DFT results

BEEF-vdW on rev-vdW-DF2 geometries predicts that an ordered monolayer of the thiol C6H6S (R-SH → RS* + ½ H2, R = phenyl) on bare (100) surface of ZrN (3.18 molecules per nm², 1 per cell) (remark: not checked against measurements) has a ΔE_rxn per molecule (vs uncoated surface + gas, negative if favourable) of -1.92 eV and a substrate work function before coating of 2.71 eV.
HSE06 on r²SCAN geometries predicts that an O atom (bonded to 1 Ga and 2 Zn; 1.90 Å from the defect) at interstitial H (charge -1; as a hydroxyl; nearest metals Ga at 2.5 Å, Zn at 2.6 Å, Zn at 2.6 Å, Zn at 2.9 Å and Ga at 2.9 Å) in amorphous In-Ga-Zn oxide (In:Ga:Zn = 1:1:4) (remark: such values missed their lab check; a learned potential made the glass; it may ionize in a larger cell; metals trap two of the electrons, and in HSE06 such forms are almost never as stable as charge +1) has a nuclear quadrupole coupling constant C_Q of ¹⁷O of 3.30 MHz.
r²SCAN predicts that Al on Si's site next to Si on N's site in β-Si3N4 (P63/m) (on the N site with 3 Si neighbours at a mean 1.73 Å, net spin 0 μB at charge 0 and 1 μB at charge -1, in a metastable form at charge -1) (remark: one charge is never the lowest (negative U); the pair isn't bound at some charges) has a mass-weighted atomic displacement between the relaxed 0 and -1 charge states of 3.59 amu^½ Å and a largest shift in atomic position between the relaxed 0 and -1 charge states of 0.58 Å.
PBEsol ΔSCF on r²SCAN+rVV10 geometries predicts that a Br atom (bonded to 3 Cu of the surface; one of 2 alike) of reacted GaBr3 (split into BrGa (on Cu) and 2 × Br (on Cu)) on bare Cu(111) (coverage 1.14 per nm²) (remark: not checked against measurements; other products may be lower) has a Br 3d5/2 BE shift (after adding the work function of the surface without adsorbates, reference: Br attached to Ga in GaBr3 vapor) of -2.69 eV.
r²SCAN on HSE06 geometries predicts that a complex of a gallium-on-arsenic antisite defect and a zinc dopant on a gallium site in zinc-blende GaAs (charge 0, spin 1/2, about Cs symmetry, nucleus: Zn with 3 As at 2.39 to 2.40 Å, part of the defect, 3.13 Å from the atom with the most spin) (remark: probably depends on the cell's size; the isotropic part lacks core polarization) has an a_iso(⁶⁷Zn) of -2.24 MHz and a ⁶⁷Zn dipolar hyperfine coupling T (A∥ = a_iso + 2T) of -0.36 MHz.
r²SCAN gives Ni on B's site in BN (F-43m) (net spin 2 μB at charge +1 and 3 μB at charge 0) a mass-weighted atomic displacement between the relaxed +1 and 0 charge states of 0.42 amu^½ Å and a largest shift in atomic position between the relaxed +1 and 0 charge states of 0.04 Å.
HSE06 ΔSCF on r²SCAN+rVV10 geometries gives a C atom (in a molecule with no bond to the surface; bonded to 3 H and C; one of 3 alike) of intact adsorbed tBuOH on hydroxylated α-cristobalite SiO2(101) (single silanols, 4.9 OH/nm²) (coverage 0.61 per nm²) (remark: its lab check passed, but had no case like this) an E_B(C 1s) (adsorbate-free surface E_vac = 0, calibrated to one experimental line) of 290.64 eV.
HSE06 on r²SCAN geometries gives an In atom (bonded to 5 O; 2.54 Å from the defect) at interstitial H (charge +1; as a hydroxyl; nearest metals Ga at 2.4 Å, In at 2.5 Å, In at 2.5 Å, Zn at 2.7 Å and Ga at 2.9 Å) in a-In–Ga–Zn–O with cation ratio In:Ga:Zn = 1:3:2 (remark: such values missed their lab check, which had only other elements; a learned potential made the glass) a ¹¹⁵In NMR quadrupolar coupling parameter C_Q of -262 MHz.